Within harmonic transition-state theory on optB88-vdW//rev-vdW-DF2, the reaction SiHCl3* → SiCl3* + H* on Si-terminated TaSi2(10-12) precovered with 7.9 CH3O per nm² (1.53 nm² of surface per periodic cell) (remark: the same calculation in rev-vdW-DF2 missed its lab check on clean surfaces' barriers; the surface itself rearranges; the layer rearranges into a lower form than its reference; an adsorbed state may be short-lived; the layer has a lower arrangement that the search missed; counts from the reactant's rearranged layer; the search may have missed a lower arrangement of the layer; may include a further rebuilding of the surface; the barrier may be too low, as DFT didn't follow the whole path; may be too fast, as any rise to the separated fragments isn't counted) is found to have a log10 kf(200 °C) in s⁻¹ of 8.1, a log10 kf(300 °C) in s⁻¹ of 9.0 and a log10 kf(400 °C) in s⁻¹ of 9.6.
Within harmonic transition-state theory on r2SCAN+rVV10//rev-vdW-DF2, the reaction Rh(acac)(CO)2* → Rh(CO)2* + acac* on Rh(211) precovered with 1.7 acac per nm² (1.78 nm² cell, acac: acetylacetonate) (remark: the same calculation in rev-vdW-DF2 missed its lab check on clean surfaces' barriers; the slab's lower magnetic state isn't used; may be too fast, as any rise to the separated fragments isn't counted) is found to have a log10 kf(200 °C) in s⁻¹ of 8.5, a log10 kf(300 °C) in s⁻¹ of 9.1 and a log10 kf(400 °C) in s⁻¹ of 9.5.
the elementary step acac* + H2O2* -> Hacac* + OOH* on the Cu(111) surface (Hacac: acetylacetone (enol), acac: acetylacetonate) was studied in harmonic transition-state theory on optB88-vdW//rev-vdW-DF2 (remark: the same calculation in rev-vdW-DF2 missed its lab check on barriers; a lower minimum lies just before the saddle), where its log10(kf/s⁻¹) at 200 °C, per site at unit coverages equals 13.0, its log10(kf/s⁻¹) at 300 °C, per site at unit coverages equals 12.8 and its log10(kf/s⁻¹) at 400 °C, per site at unit coverages equals 12.5.
Within harmonic transition-state theory on RPBE//rev-vdW-DF2, the reaction RuCl4* → RuCl3* + Cl* on Ru/Si-terminated CsCl-type RuSi(110) precovered with 12.3 H per nm² (0.97 nm² cell) (remark: the surface itself rearranges; the layer rearranges into a higher form than its reference, and a lower one may exist; the saddle has no imaginary mode on a rigid slab; may be too fast, as any rise to the separated fragments isn't counted; the reactant is unbound in this method, so this means little) is found to have a log10 kf(200 °C) in s⁻¹ of 13.0, a log10 kf(300 °C) in s⁻¹ of 13.1 and a log10 kf(400 °C) in s⁻¹ of 13.1.
the reaction Mo(N(CH3)2)2N* → Mo(N(CH3)2)2* + N* on Mo/N-terminated β-Mo2N(001) was studied in harmonic transition-state theory on optB88-vdW//rev-vdW-DF2 (remark: the same calculation in rev-vdW-DF2 missed its lab check on barriers), where its log10 kf(200 °C) in s⁻¹ equals -1.7, its log10 kf(300 °C) in s⁻¹ equals 0.9, its log10 kf(400 °C) in s⁻¹ equals 2.8 and its lg(k_rev/s⁻¹) at 300 °C, site-normalised, unit coverages equals 2.1.
the decomposition of surface-bound N2H4 to surface-bound NH2NH and H on Ru(0001) with 2.0 coadsorbed CH2CHCHCH2 per nm² (1.02 nm² of surface per periodic cell) was studied in harmonic transition-state theory on optB88-vdW//rev-vdW-DF2 (remark: the same calculation in rev-vdW-DF2 missed its lab check on clean surfaces' barriers), where its log10 kf(200 °C) in s⁻¹ equals 7.2, its log10 kf(300 °C) in s⁻¹ equals 8.3, its log10 kf(400 °C) in s⁻¹ equals 9.1 and its lg(k_rev/s⁻¹) at 300 °C, site-normalised, unit coverages equals 1.4.
Within harmonic transition-state theory on r2SCAN+rVV10//rev-vdW-DF2, the reaction Al(C2H5)2(EtCp)* → Al(C2H5)2* + (EtCp)* on Al/Ru-terminated RuAl(110) (remark: the same calculation in rev-vdW-DF2 missed its lab check on barriers; an adsorbate's ring lies on the surface, and has nearly left its metal; the slab's lower magnetic state isn't used) is found to have a log10 kf(200 °C) in s⁻¹ of 11.2, a log10 kf(300 °C) in s⁻¹ of 11.8 and a log10 kf(400 °C) in s⁻¹ of 12.1.
Within harmonic transition-state theory on r2SCAN+rVV10//rev-vdW-DF2, the decomposition of surface-bound (CH3)2NNH2 to surface-bound CH3N(CH2)NH2 and H on Mo(110) with 1.7 coadsorbed C6H6 per nm² (1.75 nm² of surface per periodic cell) (remark: the same calculation in rev-vdW-DF2 missed its lab check on clean surfaces' barriers; may be too fast, as any rise to the separated fragments isn't counted) is found to have a log10 kf(200 °C) in s⁻¹ of 10.0, a log10 kf(300 °C) in s⁻¹ of 10.5 and a log10 kf(400 °C) in s⁻¹ of 10.8.